DFT results

When NdIrInAl4 (P4/mmm) is calculated with GGA-PBEsol, the net spin moment is 0.48 μB per atom.
When the (11-20) surface of Co2NiRu3 (P3m1, no. 156) (7.9 Å film) is calculated with GGA-PBEsol, the net spin moment is 0.68 μB per atom.
When Y2FeAl4Ga2 (I4/mmm) is calculated with r²SCAN, the net spin moment is 0.22 μB per atom.
When the (100) surface of B4Mn3 (Immm, no. 71) (7.3 Å film) is calculated with GGA-PBEsol, the net spin moment is 0.73 μB per atom.
We ran GGA-PBEsol on the (101) surface of CoPd2Al3 (P4/mmm) (11.1 Å film) and found that its net spin moment is 0.00 μB per atom.
When a (0001) surface slab of Co4Fe (about 8 Å thick ({111} on the underlying cubic axes), with Pt for the outermost Co) is calculated with rev-vdW-DF2+SOC, the net spin moment is 1.53 μB per atom.
When the (110) surface of Ba2CaFeO6 (Fm-3m) (5.8 Å film) is calculated with GGA-PBEsol, the net spin moment is 0.21 μB per atom.
When EuRbSe2 (R-3m, no. 166) is calculated with GGA-PBEsol, the net spin moment is 1.50 μB per atom.
When the (010) surface of Co5Pt6W (Cmmm, no. 65) (11.3 Å film) is calculated with GGA-PBEsol, the net spin moment is 0.74 μB per atom.
We ran HSE on AsCrPd (Pnma, no. 62) and found that its net spin moment is 1.06 μB per atom.
We ran r²SCAN on a (110) surface slab of Cu2RuY8 (about 10 Å thick (on the ordered crystal's own axes), with La for the outermost Y) and found that its net spin moment is 0.13 μB per atom.
We ran SCAN+rVV10 on CuZrF6 (copper(II) hexafluorozirconate) (C2/m, no. 12) and found that its net spin moment is 0.12 μB per atom.
We ran HSE on Mo3O8Pb (Immm, no. 71) and found that its net spin moment is 0.33 μB per atom.
We ran r²SCAN on the (110) surface of Mn4Nb5W (P4/mmm, no. 123) (8.7 Å film) (remark: doubtful) and found that its net spin moment is 0.57 μB per atom.
We ran rSCAN on Mn3Ta2V (P63/mmc, no. 194) (remark: doubtful) and found that its net spin moment is 0.69 μB per atom.
We ran r²SCAN on GePtU (Imm2, no. 44) and found that its net spin moment is 0.76 μB per atom.
When the (110) surface of InTi3 (Fm-3m, no. 225) (4.6 Å film) is calculated with GGA-PBEsol (remark: doubtful: the cells may differ in a second way, such as a distortion that only some of them made, so their differences needn't come from the stated change), the net spin moment is 0.00 μB per atom.
When Co2GaGe (Fm-3m, no. 225) is calculated with GGA-PBEsol, the net spin moment is 0.29 μB per atom.
When the (101) surface of Ru2Co2CuAl5 (P4/mmm) (11.6 Å film) is calculated with r²SCAN, the net spin moment is 0.18 μB per atom.
When the (100) surface of CoIr2Zn (I-4m2, no. 119) (5.5 Å film) is calculated with r²SCAN, the net spin moment is 0.56 μB per atom.
We ran GGA-PBEsol on the (100) surface of Cs4O4Ru (I4/m, no. 87) (12.8 Å film) (remark: not the ground state) and found that its net spin moment is 0.22 μB per atom.
We ran r²SCAN on the (010) surface of Co2Ni2Ru3 (Cm, no. 8) (5.1 Å film) and found that its net spin moment is 0.89 μB per atom.
We ran r²SCAN on the (11-20) surface of CoCuNi2 (R-3m, no. 166) (6.2 Å film) and found that its net spin moment is 0.85 μB per atom.
We ran r²SCAN on a (111) surface slab of Pd3V (about 11 Å thick) and found that its net spin moment is 0.43 μB per atom.
When CdDy2Pd2 (P4/mbm, no. 127) is calculated with PBEsol+U, the net spin moment is 2.07 μB per atom.
We ran HSE12s on the (11-20) surface of AuFePt2 (R-3m, no. 166) (5.5 Å film) and found that its net spin moment is 1.01 μB per atom.
We ran HISS on a (101) film of Ta3WMn2 (about 12 Å thick ({310} on the underlying cubic axes), with Cr for the outermost Mn) and found that its net spin moment is 0.29 μB per atom.
We ran HSE12s on a (001) surface slab of Ni2Pt (about 11 Å thick) (remark: doubtful: the cells may be in different spin or electronic states, so their differences needn't come from the stated change) and found that its net spin moment is 0.91 μB per atom.
When the (001) surface of ZrCo4P2 (P42/mnm) (5.2 Å film) is calculated with HSE, the net spin moment is 1.01 μB per atom.
When AmP (americium phosphide) (Fm-3m, no. 225) is calculated with SCAN+rVV10, the net spin moment is 3.00 μB per atom.
When the (10-10) surface of GdLa2O3 (P-3m1, no. 164) (12.2 Å film) is calculated with HSE, the net spin moment is 1.21 μB per atom.
We ran HSE on β-cobalt and found that its net spin moment is 1.84 μB per atom. As measured, Co (Fm-3m) has a saturation moment per atom of 1.7 μB (fcc, bulk phase value).